Relaxed structures from a DFT study of interstitial Ag at the Lomer edge dislocation in Si (Fd-3m)

They can include metastable forms and reference structures, such as a clean host or a free molecule. Learned potentials proposed many of the starting structures, and made any amorphous part.

The defect in the dipole's cell (AgSi560, charge +1), relaxed in r2SCAN:
561
Lattice="19.118 -19.3038 -1.9265 19.1181 19.3038 1.9234 0 0 15.3992" pbc="T T T"
Si 29.312 -4.583 -0.055
Si 19.209 -17.246 -0.004
Si 21.223 -15.863 -0.004
Si 17.406 -15.83 -0.007
Si 15.893 -11.679 -0.003
Si 19.629 -11.737 -0.004
Si 23.469 -11.731 -0.004
Si 12.126 -11.553 -0.004
Si 25.448 -10.368 -0.005
Si 10.194 -10.29 -0.003
Si 14.05 -10.291 -0.003
Si 17.783 -10.318 -0.003
Si 21.552 -10.344 -0.004
Si 8.274 -6.473 -0.003
Si 12.113 -6.472 -0.003
Si 15.822 -6.31 -0.003
Si 19.523 -6.196 -0.004
Si 23.386 -6.17 -0.006
Si 27.341 -6.038 -0.005
Si 31.283 -6.039 -0.005
Si 10.193 -5.237 -0.003
Si 6.491 -5.023 -0.003
Si 13.896 -5.023 -0.003
Si 17.573 -4.815 -0.004
Si 21.386 -4.807 -0.005
Si 25.277 -4.743 -0.011
Si 33.347 -4.744 -0.011
Si 9.003 -1.244 -0.003
Si 11.384 -1.245 -0.002
Si 5.415 -0.765 -0.002
Si 14.97 -0.764 -0.003
Si 1.549 -0.709 -0.002
Si 18.838 -0.709 -0.004
Si 22.705 -0.666 -0.006
Si 35.919 -0.666 -0.008
Si 26.629 -0.529 -0.021
Si 31.996 -0.529 -0.022
Si 18.87 -18.588 1.923
Si 17.585 -14.479 1.922
Si 21.398 -14.494 1.922
Si 19.536 -13.102 1.921
Si 23.398 -13.133 1.921
Si 15.829 -12.991 1.923
Si 10.194 -9.011 1.922
Si 14.048 -9.008 1.922
Si 17.78 -8.983 1.922
Si 21.548 -8.954 1.921
Si 25.446 -8.934 1.92
Si 29.312 -8.928 1.921
Si 8.262 -7.746 1.923
Si 12.125 -7.746 1.922
Si 15.892 -7.622 1.922
Si 19.624 -7.561 1.921
Si 23.466 -7.569 1.921
Si 27.375 -7.486 1.921
Si 10.193 -3.992 1.922
Si 6.586 -3.723 1.922
Si 13.801 -3.723 1.922
Si 17.378 -3.461 1.921
Si 21.194 -3.44 1.921
Si 25.103 -3.372 1.928
Si 33.521 -3.374 1.929
Si 29.312 -3.215 1.921
Si 8.506 -2.477 1.922
Si 11.881 -2.478 1.923
Si 4.992 -2.097 1.923
Si 15.394 -2.096 1.922
Si 19.183 -2.051 1.922
Si 23.025 -2.016 1.922
Si 35.599 -2.016 1.921
Si 26.937 -1.872 1.916
Si 31.688 -1.872 1.915
Si 7.941 1.897 1.923
Si 12.445 1.896 1.922
Si 3.944 2.023 1.923
Si 16.443 2.023 1.922
Si 20.297 2.058 1.921
Si 24.084 2.115 1.913
Si 34.541 2.116 1.911
Si 27.615 2.502 1.898
Si 31.01 2.501 1.899
Si 10.193 3.113 1.922
Si 6.048 3.345 1.922
Si 14.338 3.345 1.922
Si 18.282 3.441 1.922
Si 22.1 3.472 1.919
Si 25.686 3.734 1.918
Si 32.938 3.734 1.917
Si 29.312 4.006 1.915
Si 8.257 7.485 1.922
Si 12.13 7.484 1.922
Si 16.036 7.571 1.922
Si 19.877 7.566 1.922
Si 23.613 7.624 1.921
Si 27.38 7.75 1.92
Si 10.194 8.928 1.922
Si 14.057 8.935 1.922
Si 17.954 8.958 1.922
Si 21.723 8.985 1.922
Si 25.455 9.011 1.921
Si 23.683 12.993 1.921
Si 16.12 13.133 1.921
Si 19.981 13.107 1.922
Si 18.119 14.497 1.921
Si 21.932 14.488 1.921
Ag 29.313 -0.84 2.779
Si 19.208 -17.246 3.849
Si 21.223 -15.863 3.847
Si 15.893 -11.678 3.848
Si 19.629 -11.737 3.847
Si 23.469 -11.731 3.846
Si 12.126 -11.554 3.848
Si 25.449 -10.368 3.846
Si 10.194 -10.29 3.847
Si 14.05 -10.292 3.847
Si 17.783 -10.318 3.847
Si 21.551 -10.344 3.846
Si 8.274 -6.472 3.848
Si 12.113 -6.472 3.847
Si 15.822 -6.31 3.847
Si 19.523 -6.196 3.847
Si 23.385 -6.173 3.849
Si 10.193 -5.237 3.848
Si 6.492 -5.023 3.848
Si 13.895 -5.023 3.847
Si 17.572 -4.815 3.847
Si 21.386 -4.807 3.848
Si 9.003 -1.245 3.847
Si 11.383 -1.245 3.848
Si 5.418 -0.765 3.848
Si 14.968 -0.764 3.847
Si 1.556 -0.709 3.849
Si 18.831 -0.709 3.848
Si 22.688 -0.668 3.85
Si 35.936 -0.668 3.849
Si 7.549 0.547 3.848
Si 12.836 0.547 3.847
Si 3.614 0.67 3.848
Si 16.773 0.671 3.847
Si 20.635 0.716 3.847
Si 34.163 0.799 3.849
Si 28.073 1.288 3.837
Si 30.552 1.288 3.838
Si 10.193 4.573 3.848
Si 6.171 4.743 3.848
Si 14.215 4.742 3.848
Si 18.107 4.81 3.847
Si 21.921 4.823 3.847
Si 25.607 5.027 3.847
Si 33.017 5.028 3.846
Si 29.313 5.245 3.842
Si 8.232 6.037 3.848
Si 12.154 6.037 3.848
Si 16.106 6.17 3.848
Si 19.97 6.2 3.847
Si 23.677 6.313 3.847
Si 27.39 6.476 3.846
Si 31.235 6.477 3.845
Si 17.958 10.347 3.848
Si 21.725 10.32 3.847
Si 25.457 10.295 3.846
Si 14.06 10.369 3.847
Si 16.04 11.733 3.848
Si 19.881 11.741 3.847
Si 23.614 11.682 3.846
Si 12.131 11.817 3.847
Si 22.126 15.842 3.847
Si 18.312 15.863 3.847
Si 20.322 17.253 3.847
Si 17.406 -15.83 3.85
Si 27.339 -6.049 3.852
Si 31.285 -6.05 3.852
Si 33.347 -4.751 3.859
Si 25.277 -4.75 3.859
Si 29.312 -4.607 3.875
Si 26.574 -0.512 3.861
Si 32.051 -0.512 3.86
Si 24.463 0.798 3.85
Si 18.858 -18.59 5.773
Si 17.586 -14.479 5.775
Si 21.398 -14.493 5.772
Si 19.537 -13.102 5.773
Si 23.398 -13.133 5.771
Si 15.826 -12.994 5.77
Si 10.194 -9.011 5.773
Si 14.048 -9.009 5.772
Si 17.78 -8.984 5.772
Si 21.547 -8.956 5.772
Si 25.444 -8.936 5.774
Si 29.312 -8.928 5.773
Si 8.262 -7.747 5.773
Si 12.125 -7.746 5.772
Si 15.891 -7.622 5.772
Si 19.623 -7.562 5.772
Si 23.464 -7.571 5.774
Si 27.371 -7.489 5.778
Si 10.193 -3.992 5.772
Si 6.585 -3.722 5.773
Si 13.802 -3.722 5.772
Si 17.381 -3.459 5.772
Si 21.204 -3.437 5.772
Si 25.146 -3.339 5.773
Si 33.478 -3.34 5.773
Si 29.312 -3.094 5.761
Si 8.505 -2.477 5.772
Si 11.881 -2.477 5.773
Si 4.99 -2.097 5.773
Si 15.396 -2.096 5.772
Si 19.188 -2.051 5.772
Si 23.04 -2.018 5.774
Si 35.583 -2.018 5.773
Si 27.034 -1.883 5.766
Si 31.59 -1.884 5.766
Si 7.941 1.897 5.773
Si 12.445 1.896 5.773
Si 3.944 2.023 5.774
Si 16.443 2.023 5.773
Si 20.298 2.058 5.774
Si 24.082 2.113 5.784
Si 34.543 2.114 5.783
Si 27.632 2.485 5.807
Si 30.993 2.484 5.808
Si 10.193 3.112 5.773
Si 6.047 3.345 5.773
Si 14.339 3.344 5.773
Si 18.282 3.44 5.773
Si 22.1 3.473 5.776
Si 25.697 3.718 5.766
Si 32.928 3.718 5.766
Si 29.313 4.003 5.769
Si 8.257 7.484 5.773
Si 12.13 7.484 5.773
Si 16.036 7.571 5.773
Si 19.877 7.566 5.773
Si 23.612 7.625 5.772
Si 27.38 7.749 5.772
Si 10.194 8.927 5.774
Si 14.056 8.935 5.773
Si 17.954 8.958 5.773
Si 21.722 8.985 5.772
Si 25.456 9.011 5.771
Si 23.683 12.993 5.771
Si 16.122 13.13 5.776
Si 19.982 13.107 5.773
Si 18.119 14.497 5.774
Si 21.932 14.488 5.772
Si 19.204 -17.247 7.697
Si 21.22 -15.864 7.696
Si 17.397 -15.839 7.696
Si 15.891 -11.682 7.696
Si 19.629 -11.737 7.697
Si 23.468 -11.732 7.697
Si 12.125 -11.557 7.698
Si 25.448 -10.369 7.698
Si 10.194 -10.292 7.697
Si 14.049 -10.293 7.697
Si 17.781 -10.32 7.696
Si 21.551 -10.344 7.697
Si 8.273 -6.472 7.697
Si 12.113 -6.471 7.697
Si 15.823 -6.31 7.697
Si 19.525 -6.194 7.696
Si 23.391 -6.165 7.696
Si 27.348 -6.029 7.693
Si 31.277 -6.029 7.693
Si 10.193 -5.237 7.697
Si 6.491 -5.023 7.697
Si 13.896 -5.022 7.697
Si 17.574 -4.815 7.696
Si 21.389 -4.806 7.697
Si 25.283 -4.737 7.697
Si 33.341 -4.738 7.697
Si 29.312 -4.563 7.692
Si 9.003 -1.244 7.697
Si 11.384 -1.244 7.698
Si 5.414 -0.765 7.698
Si 14.971 -0.764 7.697
Si 1.547 -0.709 7.699
Si 18.84 -0.709 7.697
Si 22.71 -0.666 7.699
Si 35.914 -0.666 7.698
Si 26.649 -0.543 7.699
Si 31.976 -0.543 7.698
Si 7.548 0.546 7.698
Si 12.838 0.546 7.697
Si 3.609 0.67 7.698
Si 16.778 0.67 7.697
Si 20.648 0.714 7.698
Si 24.516 0.768 7.698
Si 34.109 0.769 7.697
Si 28.122 1.231 7.716
Si 30.503 1.231 7.716
Si 10.193 4.574 7.698
Si 6.171 4.743 7.698
Si 14.215 4.742 7.698
Si 18.107 4.81 7.698
Si 21.92 4.824 7.701
Si 25.61 5.021 7.694
Si 33.015 5.022 7.694
Si 29.312 5.242 7.701
Si 8.232 6.037 7.698
Si 12.154 6.037 7.698
Si 16.106 6.17 7.698
Si 19.969 6.201 7.699
Si 23.68 6.309 7.694
Si 27.389 6.473 7.695
Si 31.235 6.474 7.695
Si 17.959 10.346 7.699
Si 21.726 10.32 7.697
Si 25.458 10.294 7.696
Si 14.062 10.367 7.7
Si 16.041 11.731 7.701
Si 19.881 11.741 7.698
Si 23.614 11.681 7.696
Si 12.134 11.814 7.704
Si 22.123 15.843 7.697
Si 18.302 15.867 7.698
Si 20.316 17.253 7.697
Si 18.856 -18.591 9.621
Si 17.584 -14.481 9.62
Si 21.397 -14.494 9.621
Si 19.535 -13.104 9.621
Si 23.397 -13.134 9.621
Si 15.827 -12.993 9.622
Si 10.194 -9.011 9.621
Si 14.049 -9.008 9.621
Si 17.78 -8.983 9.62
Si 21.55 -8.952 9.621
Si 25.448 -8.93 9.62
Si 29.312 -8.922 9.62
Si 8.262 -7.747 9.622
Si 12.125 -7.746 9.621
Si 15.892 -7.622 9.621
Si 19.624 -7.561 9.621
Si 23.467 -7.566 9.62
Si 27.376 -7.478 9.62
Si 10.193 -3.992 9.622
Si 6.584 -3.722 9.622
Si 13.803 -3.722 9.622
Si 17.383 -3.459 9.621
Si 21.208 -3.436 9.621
Si 25.155 -3.34 9.622
Si 33.47 -3.341 9.622
Si 29.313 -3.102 9.617
Si 8.505 -2.477 9.622
Si 11.881 -2.477 9.622
Si 4.989 -2.098 9.623
Si 15.397 -2.097 9.621
Si 19.192 -2.052 9.622
Si 23.048 -2.02 9.622
Si 35.575 -2.02 9.621
Si 27.051 -1.895 9.62
Si 31.574 -1.896 9.62
Si 7.94 1.896 9.623
Si 12.446 1.896 9.622
Si 3.942 2.023 9.623
Si 16.445 2.023 9.622
Si 20.301 2.057 9.622
Si 24.096 2.103 9.622
Si 34.528 2.104 9.62
Si 27.62 2.481 9.629
Si 31.004 2.48 9.629
Si 10.193 3.112 9.623
Si 6.046 3.345 9.623
Si 14.34 3.344 9.623
Si 18.285 3.439 9.622
Si 22.109 3.464 9.622
Si 25.697 3.722 9.621
Si 32.927 3.722 9.62
Si 29.312 3.99 9.622
Si 8.257 7.485 9.623
Si 12.13 7.484 9.623
Si 16.037 7.571 9.624
Si 19.877 7.566 9.623
Si 23.615 7.622 9.62
Si 27.38 7.747 9.621
Si 10.194 8.928 9.624
Si 14.057 8.934 9.625
Si 17.954 8.958 9.624
Si 21.725 8.983 9.621
Si 25.457 9.01 9.621
Si 23.682 12.994 9.621
Si 16.115 13.138 9.622
Si 19.98 13.109 9.622
Si 18.117 14.498 9.623
Si 21.931 14.488 9.622
Si 19.205 -17.247 11.545
Si 21.221 -15.864 11.546
Si 17.4 -15.836 11.544
Si 15.894 -11.678 11.544
Si 19.63 -11.737 11.544
Si 23.47 -11.73 11.545
Si 12.126 -11.553 11.544
Si 25.449 -10.366 11.544
Si 10.194 -10.291 11.546
Si 14.05 -10.291 11.545
Si 17.784 -10.318 11.545
Si 21.552 -10.343 11.544
Si 8.273 -6.472 11.547
Si 12.113 -6.472 11.546
Si 15.823 -6.31 11.546
Si 19.525 -6.195 11.545
Si 23.391 -6.165 11.545
Si 27.348 -6.03 11.545
Si 31.277 -6.03 11.545
Si 10.193 -5.237 11.547
Si 6.491 -5.023 11.547
Si 13.896 -5.023 11.546
Si 17.574 -4.815 11.546
Si 21.389 -4.806 11.545
Si 25.283 -4.739 11.545
Si 33.341 -4.74 11.546
Si 29.312 -4.568 11.539
Si 9.003 -1.244 11.547
Si 11.384 -1.245 11.547
Si 5.414 -0.765 11.548
Si 14.972 -0.764 11.546
Si 1.546 -0.709 11.548
Si 18.842 -0.709 11.546
Si 22.713 -0.665 11.545
Si 35.911 -0.665 11.544
Si 26.655 -0.539 11.541
Si 31.97 -0.54 11.541
Si 7.547 0.546 11.547
Si 12.838 0.546 11.547
Si 3.608 0.669 11.548
Si 16.779 0.67 11.546
Si 20.649 0.713 11.546
Si 24.52 0.768 11.544
Si 34.105 0.769 11.543
Si 28.121 1.241 11.548
Si 30.503 1.241 11.548
Si 10.193 4.573 11.547
Si 6.171 4.742 11.547
Si 14.216 4.742 11.547
Si 18.108 4.809 11.547
Si 21.923 4.821 11.545
Si 25.607 5.023 11.546
Si 33.017 5.024 11.545
Si 29.312 5.237 11.546
Si 8.232 6.037 11.548
Si 12.154 6.037 11.548
Si 16.107 6.169 11.548
Si 19.971 6.198 11.546
Si 23.679 6.31 11.546
Si 27.391 6.471 11.546
Si 31.233 6.472 11.545
Si 17.956 10.35 11.547
Si 21.725 10.32 11.545
Si 25.457 10.295 11.545
Si 14.058 10.374 11.546
Si 16.038 11.736 11.547
Si 19.88 11.742 11.546
Si 23.613 11.682 11.545
Si 12.13 11.826 11.546
Si 22.121 15.844 11.547
Si 18.297 15.868 11.547
Si 20.313 17.252 11.547
Si 18.861 -18.59 13.471
Si 17.587 -14.478 13.467
Si 21.399 -14.493 13.47
Si 19.537 -13.102 13.469
Si 23.399 -13.133 13.47
Si 15.831 -12.989 13.469
Si 10.194 -9.011 13.471
Si 14.048 -9.009 13.471
Si 17.78 -8.984 13.471
Si 21.548 -8.955 13.47
Si 25.446 -8.933 13.47
Si 29.312 -8.925 13.47
Si 8.262 -7.747 13.472
Si 12.125 -7.746 13.471
Si 15.892 -7.622 13.471
Si 19.624 -7.562 13.47
Si 23.465 -7.569 13.468
Si 27.374 -7.483 13.466
Si 10.193 -3.992 13.472
Si 6.584 -3.722 13.472
Si 13.803 -3.722 13.471
Si 17.383 -3.459 13.471
Si 21.207 -3.436 13.47
Si 25.152 -3.339 13.469
Si 33.473 -3.34 13.469
Si 29.312 -3.089 13.454
Si 8.505 -2.477 13.471
Si 11.881 -2.478 13.472
Si 4.989 -2.098 13.473
Si 15.397 -2.097 13.471
Si 19.191 -2.052 13.471
Si 23.045 -2.019 13.469
Si 35.578 -2.019 13.468
Si 27.045 -1.891 13.464
Si 31.579 -1.891 13.464
Si 7.941 1.896 13.472
Si 12.446 1.896 13.472
Si 3.942 2.023 13.472
Si 16.445 2.023 13.471
Si 20.301 2.057 13.47
Si 24.091 2.107 13.464
Si 34.533 2.108 13.462
Si 27.622 2.478 13.469
Si 31.002 2.477 13.469
Si 10.193 3.112 13.472
Si 6.047 3.345 13.472
Si 14.339 3.344 13.472
Si 18.284 3.439 13.472
Si 22.106 3.467 13.469
Si 25.697 3.721 13.471
Si 32.927 3.721 13.47
Si 29.313 3.99 13.472
Si 8.257 7.486 13.472
Si 12.13 7.486 13.472
Si 16.035 7.572 13.472
Si 19.877 7.566 13.47
Si 23.611 7.626 13.469
Si 27.379 7.75 13.468
Si 10.194 8.93 13.471
Si 14.056 8.937 13.471
Si 17.953 8.958 13.471
Si 21.722 8.986 13.47
Si 25.455 9.011 13.469
Si 23.682 12.994 13.47
Si 16.115 13.138 13.472
Si 19.98 13.108 13.471
Si 18.116 14.497 13.471
Si 21.931 14.488 13.471
Si 7.548 0.546 15.397
Si 12.838 0.546 15.397
Si 3.61 0.67 15.397
Si 16.776 0.67 15.396
Si 20.644 0.714 15.396
Si 24.502 0.779 15.389
Si 34.123 0.78 15.387
Si 28.117 1.238 15.397
Si 30.507 1.238 15.397
Si 10.193 4.574 15.397
Si 6.171 4.743 15.396
Si 14.215 4.742 15.397
Si 18.107 4.81 15.396
Si 21.92 4.825 15.393
Si 25.604 5.03 15.39
Si 33.02 5.03 15.389
Si 29.312 5.248 15.388
Si 8.232 6.038 15.396
Si 12.154 6.037 15.396
Si 16.106 6.17 15.396
Si 19.969 6.201 15.395
Si 23.675 6.315 15.394
Si 27.388 6.477 15.393
Si 31.236 6.478 15.393
Si 17.958 10.347 15.396
Si 21.725 10.32 15.396
Si 25.457 10.294 15.395
Si 14.06 10.37 15.396
Si 16.041 11.733 15.395
Si 19.881 11.741 15.396
Si 23.614 11.681 15.395
Si 12.132 11.82 15.393
Si 22.122 15.843 15.396
Si 18.299 15.868 15.396
Si 20.314 17.252 15.396
